The reaction Sn-O + CH3OH → Sn-OCH3 + H-O of one molecule with one Sn-O bond in amorphous phase of SnO$_2$ (at one 2.09 Å bond picked for a low product, with the attacked Sn bonded to 6 O, and the leaving O to 3 Sn at angles of 106° and 124° to the bond, with the molecule beside it, before it reacts) was studied in r2SCAN+rVV10 (remark: a learned potential made the glass; other bonds change too), where its Sn–O distance (attacked atom to leaving atom) equals 2.12 Å, its distance from the molecule-derived O to the attacked Sn site equals 3.85 Å, its distance d(O–H) between the molecule's O and the H being transferred equals 1.12 Å and its interatomic distance between the departing O and the migrating H equals 2.79 Å.